First-principles data

Compound; Space group; System; Method; Result
Zn2PN3; Cmc21; -; GGA-PBEsol; "lowest zone-center optical phonon frequency (negative if imaginary) 127.5 cm-1; average lattice thermal conductivity at 300 K 29.11 W/mK; average lattice thermal conductivity of the isotopically pure crystal at 300 K 30.57 W/mK"
potassium bisulfide; I4/m; -; GGA-PBEsol; "lowest zone-center optical phonon frequency (negative if imaginary) 64.20 cm-1; mean electronic dielectric constant ε_∞ 3.589; polarization-averaged long-wavelength refractive index 1.895; birefringence (n_e − n_o) -0.136"
CNH6F; R3m; (0001)-plane biaxial strain: +0.5%; rVV10; lowest zone-center optical phonon frequency (negative if imaginary) 129.0 cm-1
Ti3Ir2NiGa2Al; Amm2; -; GGA-PBEsol; lowest zone-center optical phonon frequency (negative if imaginary) 100.5 cm-1